First-principles data

Q: What does HSE06 hybrid DFT give for a (001) slab of NaCuF3 (Pnma, no. 62) (film thickness 8.1 Å)?
A: The IP is 8.01 eV.

Q: What does HSE06 hybrid DFT give for a thin film exposing the (11-20) face of BaPdAgZn (thickness ≈ 9 Å, Mg substituted for the outermost Ag) (remark: doubtful)?
A: The average DOS within approximately ±0.2 eV of the Fermi level is 0.415 states/eV per atom.

Task: estimate the r2SCAN+SOC result for a (100) slab of U2Ru2Sn (P4/mbm, no. 127) (film thickness 7.5 Å) (remark: doubtful: it includes the strain energy of another functional's geometry).
Answer: E_surf 1.74 J/m²

Task: estimate the HSE06 hybrid DFT result for MnTa2F12 (P-1, no. 2) (remark: doubtful: it includes the strain energy of another functional's geometry).
Answer: ΔHf -3.30 eV/atom

Q: What does r2SCAN meta-GGA give for SrScAgTe3 (Cmcm, no. 63)?
A: The hole conductivity effective mass (directional harmonic mean) is 0.306 m_0.

Task: estimate the r2SCAN meta-GGA result for Na on the Rb site in RbKPdBr4 (Pmmm, no. 47) (1 of 8 replaced).
Answer: lattice constant a 4.381 Å, lattice constant b 7.444 Å, c 7.581 Å, average nearest-neighbor distance at the 8-coordinate dopant site 3.316 Å and lattice volume change on a per-atom basis -1.498 %

Task: estimate the DFT (PBEsol) result for PtAuGa2 (Pmc21, no. 26).
Answer: bulk modulus K 133 GPa

Task: estimate the r2SCAN meta-GGA result for HfTiS2 (Imm2).
Answer: average DOS within approximately ±0.4 eV of the Fermi level 0.182 states/eV per atom and mixing enthalpy with respect to P-6m2 TiS and P-6m2 HfS 10.51 meV per atom

Q: What does r2SCAN meta-GGA give for the neutral C vacancy (5-fold site) in RbC (Pnma, no. 62) (Rb-rich limit, 32-atom supercell)?
A: The ΔEf is 3.81 eV.

Q: What does r2SCAN+SOC give for Bi on the Sn site in CaMgSn (P4/nmm, no. 129) (1 of 8 replaced) (remark: doubtful: it includes the strain energy of another functional's geometry)?
A: The energy of substitution is 0.12 eV.

Q: What does DFT (PBEsol) give for HfTiIr4Ga2 (Cmmm, no. 65)?
A: The longitudinal sound velocity vl (polycrystalline) is 4.918 km s⁻¹, the aggregate shear-wave velocity VS is 2.562 km s⁻¹ and the elastic Debye temperature θD is 347.8 K.

Task: estimate the r2SCAN meta-GGA result for a (100) slab of TaNiP (Pnma, no. 62) (film thickness 12.1 Å).
Answer: mean nearest-neighbor separation 2.349 Å, film thickness (nucleus to nucleus) 11.67 Å and shortest nearest-neighbor distance 2.171 Å

Task: estimate the PET-MAD-S 1.6 (machine-learned potential) result for Ti3Ir3Si2Ge (P-6, no. 174).
Answer: average volume per atom 14.6 Å3/atom

Task: estimate the PET-OMat-S (machine-learned potential) result for B on the Al site (site 3 of 3) in Ga5Al3N6P2 (Cm, no. 8) (1 of 6 replaced).
Answer: energy of substitution 2.38 eV

Task: estimate the DFT (PBEsol) result for a (100) slab of Ti2PdSi2 (P4/mbm, no. 127) (film thickness 6.2 Å).
Answer: calculated energy band gap 0.00 eV

Task: estimate the r2SCAN meta-GGA result for Ca2Pd3Sb (P63/mmc).
Answer: lattice constant a 5.640 Å, c 8.747 Å, calculated density 7.184 g/cc, mean nearest-neighbor separation 2.884 Å and shortest nearest-neighbor distance 2.742 Å